First-principles data

Calculations on L10 NiCu (P4/mmm, #123) with DFT (r2SCAN) yield an elongation of the Wulff polyhedron of 1, an ECS flatness of 1.01, a Wulff-shape surface energy Σγ_hkl A_hkl/ΣA_hkl of 1.91 J/m², a formation energy at a particle size of 5 nm of 0.248 eV per atom and a sphericity of the Wulff shape of 0.93.

Calculations on gadolinium zirconate pyrochlore with hybrid DFT (HSE06) yield a theoretical band gap of 4.69 eV.